Computed values

Compound & Symmetry & System & Functional & Result & measured \\
\hline
Tl2ZrCl6 & Fm-3m & - & DFT-PBE & ρ 4.34 g/cm^3; E_hull (compound itself excluded from the hull) -51 meV/atom; crystal binding energy relative to isolated atoms 3.64 eV per atom & density = 4.65 g/cm³ \\
K₂NiMnCl₆ & P4/mbm & - & r²SCAN+U+rVV10 & ρ 2.91 g/cm^3 & - \\
KFeO₂ & C2 & - & r²SCAN+U & ρ 2.95 g/cm^3; E_hull (compound itself excluded from the hull) 147 meV/atom & - \\
BeFeN₂ & Pna2₁ & - & DFT-r2SCAN & ρ 4.37 g/cm^3; E_hull (compound itself excluded from the hull) 215 meV/atom; crystal binding energy relative to isolated atoms 4.87 eV per atom; D(EF) 0.32 per eV per atom & - \\
Ca₂ScAlO₅ & Ima2 & - & DFT-PBE & ρ 3.30 g/cm^3; E_hull (compound itself excluded from the hull) 39 meV/atom; crystal binding energy relative to isolated atoms 6.12 eV per atom & - \\
KTiCl3 & Pnma & - & r²SCAN+rVV10 & ρ 2.59 g/cm^3; E_hull (compound itself excluded from the hull) -4 meV/atom; crystal binding energy relative to isolated atoms 4.01 eV per atom & - \\
Ba₁₀O & P-4 & - & DFT-r2SCAN & ρ 3.27 g/cm^3; crystal binding energy relative to isolated atoms 2.61 eV per atom; D(EF) 0.96 per eV per atom & - \\
Ra₂GdWO₆ & Fm-3m & - & r²SCAN+U & ρ 9.39 g/cm^3; E_hull (compound itself excluded from the hull) -29 meV/atom & - \\
ScBeGa & P6₃/mmc & - & DFT-r2SCAN & ρ 4.42 g/cm^3; E_hull (compound itself excluded from the hull) 21 meV/atom; crystal binding energy relative to isolated atoms 4.03 eV per atom; D(EF) 0.52 per eV per atom & - \\
BaSrSnO4 & C2/m & - & DFT-r2SCAN & ρ 6.17 g/cm^3; E_hull (compound itself excluded from the hull) 14 meV/atom; crystal binding energy relative to isolated atoms 5.25 eV per atom & - \\
Rb₂ReI₆ & I4/m & - & r²SCAN+rVV10 & ρ 5.22 g/cm^3; E_hull (compound itself excluded from the hull) -26 meV/atom; crystal binding energy relative to isolated atoms 2.87 eV per atom & - \\
K₂Au₃Tl & P6₃/mmc & - & DFT-r2SCAN & ρ 9.52 g/cm^3; E_hull (compound itself excluded from the hull) 99 meV/atom; crystal binding energy relative to isolated atoms 2.57 eV per atom; D(EF) 0.39 per eV per atom & - \\
BaMo2O4 & Cmcm & - & r²SCAN+U & ρ 6.90 g/cm^3 & - \\
VMnAs & P4/nmm & - & DFT-r2SCAN & ρ 6.71 g/cm^3; E_hull (compound itself excluded from the hull) -27 meV/atom; crystal binding energy relative to isolated atoms 4.09 eV per atom; D(EF) 0.40 per eV per atom & - \\
CdInAlTe₄ & I-4 & - & DFT-r2SCAN & ρ 5.27 g/cm^3; crystal binding energy relative to isolated atoms 2.85 eV per atom & - \\
SrSm₂BeO₅ & C222₁ & - & DFT-HSE06 & ρ 7.18 g/cm^3; E_hull (compound itself excluded from the hull) 50 meV/atom & - \\
ScBe5C3F & R3m & - & DFT-PBEsol & ρ 2.94 g/cm^3 & - \\
TlLaO₂ & R-3m & - & r²SCAN+rVV10 & ρ 8.08 g/cm^3; E_hull (compound itself excluded from the hull) 21 meV/atom; crystal binding energy relative to isolated atoms 5.64 eV per atom & - \\
Sc(OH)₂Br & C2/m & - & r²SCAN+rVV10 & ρ 3.04 g/cm^3; E_hull (compound itself excluded from the hull) 24 meV/atom; crystal binding energy relative to isolated atoms 4.75 eV per atom & - \\
Bi7Sb & R3m & - & r²SCAN+D4 & ρ 9.26 g/cm^3; E_hull (compound itself excluded from the hull) 6 meV/atom; D(EF) 0.08 per eV per atom & - \\
orthorhombic CaZrO₃ & Pnma & - & DFT-r2SCAN & ρ 4.62 g/cm^3; E_hull (compound itself excluded from the hull) -20 meV/atom; crystal binding energy relative to isolated atoms 6.85 eV per atom & density = 4.621 g/cm³ (perovskite type, X-ray cell volume) \\
Hg₃TeCl₄ & R3 & - & DFT-PBE & ρ 5.02 g/cm^3; crystal binding energy relative to isolated atoms 1.65 eV per atom & Hg3TeCl4 (orthorhombic): density = 6.52 g/cm³ \\
Mn₄Co₁₁Ge₅ & R-3m & - & DFT-r2SCAN & ρ 8.87 g/cm^3; E_hull (compound itself excluded from the hull) 3 meV/atom; crystal binding energy relative to isolated atoms 4.44 eV per atom; D(EF) 0.37 per eV per atom & - \\
LiMgScIrO₆ & R3 & - & DFT-r2SCAN & ρ 5.70 g/cm^3; E_hull (compound itself excluded from the hull) 58 meV/atom; crystal binding energy relative to isolated atoms 5.30 eV per atom & - \\
anti-Ruddlesden–Popper Ba4As2O & I4/mmm & - & r²SCAN+rVV10 & ρ 5.23 g/cm^3; E_hull (compound itself excluded from the hull) -26 meV/atom; crystal binding energy relative to isolated atoms 4.36 eV per atom & - \\
CsNbMo₂S₃ & P2₁/m & - & r²SCAN+rVV10 & ρ 5.12 g/cm^3; E_hull (compound itself excluded from the hull) 110 meV/atom; crystal binding energy relative to isolated atoms 5.09 eV per atom; D(EF) 0.49 per eV per atom & - \\
SmHg & Pm-3m & - & DFT-PBE & ρ 10.69 g/cm^3; E_hull (compound itself excluded from the hull) -157 meV/atom; D(EF) 1.40 per eV per atom & - \\
TaOsGe & Pnma & - & DFT-PBE & ρ 15.55 g/cm^3; E_hull (compound itself excluded from the hull) 25 meV/atom; crystal binding energy relative to isolated atoms 6.94 eV per atom; D(EF) 0.64 per eV per atom & - \\
Na₂BaCdP₂ & Pmc2₁ & - & r²SCAN+rVV10 & ρ 4.01 g/cm^3; crystal binding energy relative to isolated atoms 2.88 eV per atom & - \\
Ca₆NiZnSn & Immm & NM calculation & DFT-r2SCAN & ρ 3.03 g/cm^3; crystal binding energy relative to isolated atoms 2.72 eV per atom; D(EF) 0.681 per eV per atom & - \\
Co & P4132 & - & DFT-r2SCAN & ρ 8.97 g/cm^3; E_hull (compound itself excluded from the hull) 60 meV/atom; crystal binding energy relative to isolated atoms 4.67 eV per atom; D(EF) 0.71 per eV per atom & Co (P63/mmc): cohesive energy = 4.43 eV per atom (0 K); Co (α, hcp, P63/mmc): density = 8.9 g/cm³ (293 K) \\
LiMgF₃ & Imm2 & - & DFT-r2SCAN & ρ 2.86 g/cm^3; E_hull (compound itself excluded from the hull) 60 meV/atom; crystal binding energy relative to isolated atoms 4.69 eV per atom & - \\